Calculated properties

bare C54-TiSi2(001), etch step CCl4(g) → CCl (on 2 Si and 1 Ti) + Cl (on 1 Si and 1 Ti) + 2 Cl (each on 1 Ti) (CCl4 breaking its C-Cl bond), surface unit cell of 1.57 nm² by r2SCAN+rVV10 (remark: not checked against measurements; no saddle was found; the surface is metastable, as it has a lower form) → activation barrier (from the start of the path) 0.00 eV
substitutional Ta on the Ru site in amorphous Ru37Ta37N26, averaged over sites by RPBE on r2SCAN geometries (remark: not checked against measurements; a learned potential made the glass; only 2 sites gave a value) → substitution energy (against bulk Ta and bulk Ru) -0.05 eV
cyclo[CH(SiH)CHCHCHCH]* → Cp* + SiH* on Ni-terminated δ-Ni2Si(100) (* = adsorbed, axes b < a < c) by harmonic transition-state theory on rev-vdW-DF2 (remark: this method missed its lab check on barriers) → log10 of the forward rate constant in s⁻¹ (200 °C) 7.1, log10 of the forward rate constant in s⁻¹ (300 °C) 8.3, log10 of the forward rate constant in s⁻¹ (400 °C) 9.2, log10 of the backward rate constant in s⁻¹ (300 °C, per site at unit coverages) 8.3
gas-phase dissociative electron attachment e⁻ + Hf(MeCp)Me → Hf(MeCp) + CH3⁻ by ωB97M-V//ωB97X-D3(BJ) (remark: not checked against measurements; spin-contaminated) → thermochemical threshold energy at 0 K 3.08 eV
Cl adsorbed on clean InP(110), coverage 2.7 nm⁻², reaction 1/2 Cl2(g) → Cl(surface), surface unit cell of 1.47 nm² by HSE06//r2SCAN+rVV10 (remark: r2SCAN+rVV10 missed its lab check on metals; a rebuilt layer, which a real surface needn't reach) → mean reaction energy (from zero up to this coverage) -1.63 eV, mean reaction energy (from 1.4 per nm² up to this coverage) -1.78 eV
COH* → OH* + C* on Al/Rh-terminated RhAl(110) by RPBE//rev-vdW-DF2 → activation barrier from the adsorbed reactant 1.08 eV
otherwise Br-covered Si(001)-2×1, reaction AsH3(g) → AsH2* + H* (dissociative adsorption) at the two atoms of one dimer (bare Si and bare Si), 2.36 nm² cell by rev-vdW-DF2//r2SCAN+rVV10 (remark: not checked against measurements) → adsorption energy before reaction (negative if bound) -1.01 eV, reaction energy (from the separated reactants to the product) -2.38 eV
the gas-phase dissociative electron attachment e⁻ + MoO2ClI → MoO2I⁻ + Cl by ωB97M-V//ωB97X-D3(BJ) (remark: not checked against measurements) → thermochemical threshold energy at 0 K 1.30 eV
reaction Ir(acac)2* + O* → Ir(acac)* + CH3C(O)2CHC(CH3)O* on Ir(211), acac: acetylacetonate by RPBE//rev-vdW-DF2 (remark: the barrier may be far too high, as the path may not begin at the reactant's lowest pose) → activation barrier from the separately adsorbed reactants 2.63 eV
reaction SiF* + H* → HF* + Si* on Mo/Si-terminated tetragonal MoSi2(110) by r2SCAN+rVV10//rev-vdW-DF2 (remark: not checked against measurements) → reaction energy (each species adsorbed separately) 1.08 eV
gallium mononitride [P6_3mc, No. 186], Li on an interstitial site at the deformation-type I2 stacking fault on (0001), net charge +1 e by PBEsol on r2SCAN geometries (remark: not checked against measurements) → segregation energy (on the lowest site in the fault, negative if bound, from the side of the polar fault on which the guest's energy is lower) -0.210 eV
layer of N adatoms on the Al-terminated (110) surface of Al3Ta, 1.4 nm² surface supercell by rev-vdW-DF2 (remark: the surface itself rearranges; at best metastable in rev-vdW-DF2; may be far too high, as forms that rebuild the surface were set aside) → work function (11.5 per nm²) 3.93 eV, work function (12.2 per nm²) 4.74 eV